First-principles data

Crystal & Symmetry & Method & Result \\
\hline
NbTe2I2 & C2/m & r2SCAN+rVV10 & average Bader volume of Nb 15.1 Å^3; average Bader volume of Te 35.1 Å^3; average Bader volume of I 40.0 Å^3 \\
lanthanum rhodium silicide LaRhSi3 & No. 107 & r²SCAN & average Bader volume of La 20.3 Å^3; average Bader volume of Rh 20.9 Å^3; average Bader volume of Si 16.3 Å^3 \\
neodymium iridium boride NdIr3B2 & No. 191 & r²SCAN & average Bader volume of Nd 16.5 Å^3; average Bader volume of Ir 17.2 Å^3; average Bader volume of B 7.1 Å^3 \\
intermetallic SrCu2Al5 & No. 71 & r²SCAN & average Bader volume of Sr 18.7 Å^3; average Bader volume of Cu 27.4 Å^3; average Bader volume of Al 13.8 Å^3 \\
intermetallic YRh3Sn2 & No. 191 & r²SCAN & average Bader volume of Y 17.1 Å^3; average Bader volume of Rh 20.9 Å^3; average Bader volume of Sn 18.1 Å^3 \\
intermetallic MgPtCuZn & No. 119 & r²SCAN & average Bader volume of Mg 5.1 Å^3; average Bader volume of Pt 24.1 Å^3; average Bader volume of Cu 14.2 Å^3; average Bader volume of Zn 13.4 Å^3 \\
Ir2Zn2B & Cmcm & r²SCAN & average Bader volume of Ir 17.0 Å^3; average Bader volume of Zn 11.6 Å^3; average Bader volume of B 6.0 Å^3 \\
PbHCl3 & No. 2 & r2SCAN+rVV10 & average Bader volume of Pb 25.2 Å^3; average Bader volume of H 3.3 Å^3; average Bader volume of Cl 32.1 Å^3 \\
scandium chromium sulfide ScCr2S4 & No. 74 & r²SCAN & average Bader volume of Sc 10.2 Å^3; average Bader volume of Cr 10.6 Å^3; average Bader volume of S 24.6 Å^3 \\
cesium yttrium manganese selenide CsYMnSe3 & No. 63 & r2SCAN+rVV10 & average Bader volume of Cs 37.8 Å^3; average Bader volume of Y 15.1 Å^3; average Bader volume of Mn 14.3 Å^3; average Bader volume of Se 38.0 Å^3 \\
Mn3NbO8 & Cc & r2SCAN+U & average Bader volume of Mn 7.1 Å^3; average Bader volume of Nb 9.2 Å^3; average Bader volume of O 12.9 Å^3 \\
intermetallic Nb4VIr5 & No. 123 & r²SCAN & average Bader volume of Nb 12.7 Å^3; average Bader volume of V 8.7 Å^3; average Bader volume of Ir 18.9 Å^3 \\
NiTeS & No. 31 & r²SCAN & average Bader volume of Ni 11.8 Å^3; average Bader volume of Te 25.4 Å^3; average Bader volume of S 21.2 Å^3 \\
vanadium gallium nitride V4Ga2N & No. 141 & r²SCAN & average Bader volume of V 11.0 Å^3; average Bader volume of Ga 17.5 Å^3; average Bader volume of N 9.7 Å^3 \\
intermetallic Y2MnFe2 & No. 59 & r²SCAN & average Bader volume of Y 17.2 Å^3; average Bader volume of Mn 20.8 Å^3; average Bader volume of Fe 22.1 Å^3 \\
intermetallic Ti3Rh2Cu & No. 65 & r²SCAN & average Bader volume of Ti 10.0 Å^3; average Bader volume of Rh 20.7 Å^3; average Bader volume of Cu 16.2 Å^3 \\